| Formula | Case | Theory | Product of resistivity and electron mean free path in the ab plane [10⁻¹⁶ Ω m²] | ρ_0 × λ (∥ c) [10⁻¹⁶ Ω m²] | Energy relative to the unstrained structure [meV per atom] | Average in-plane stress (σ_xx + σ_yy)/2 (tensile > 0) [GPa] |
|---|---|---|---|---|---|---|
| fcc Ir | biaxially strained by +1.6% in the (111) plane, cell otherwise fixed | r2SCAN | 3.772 | 3.894 | 19.91 | 13.35 |